DFT results

compound; system; method; remark; result
an O vacancy near the interface of amorphous Al2O3 on amorphous In3GaZn2O8; 1.7 Å into the amorphous In3GaZn2O8 from interface 2, total charge 0, reaction: the O vacancy + H2 → 2 H on its cations; HISS; "one path at one site in one model; an end point may not be fully relaxed; not checked against measurements"; "E_TS − E_IS 1.03 eV; back-reaction barrier, E_b,rev 1.27 eV; ΔE = E_final − E_initial -0.24 eV"
missing O atom near the interface of amorphous HfO2 with amorphous InGa3Zn2O8; 2.5 Å into the amorphous InGa3Zn2O8 from interface 1, total charge 0, reaction: the O vacancy + H2 → 2 H on its cations; HSE06; "one path at one site in one model; not checked against measurements"; "E_TS − E_IS 1.41 eV; back-reaction barrier, E_b,rev 1.40 eV; ΔE = E_final − E_initial 0.01 eV"
a regular Si-Si bond near the interface of SiO2 on Si0.5Ge0.5(001) strained to Si; 1.6 Å into the Si0.5Ge0.5 from interface 1, total charge 0, reaction: Si-Si + HF → Si-F + H-Si; HISS; "one path at one site in one model; not checked against measurements"; E_TS − E_IS 2.21 eV
missing O atom near the interface of amorphous Al2O3 with amorphous SiO2; 0.6 Å into the amorphous Al2O3 from interface 1, total charge 0, reaction: the O vacancy + H2 → 2 H on its cations; r²SCAN; "one path at one site in one model; not checked against measurements"; "E_TS − E_IS 0.66 eV; back-reaction barrier, E_b,rev 1.82 eV; ΔE = E_final − E_initial -1.16 eV"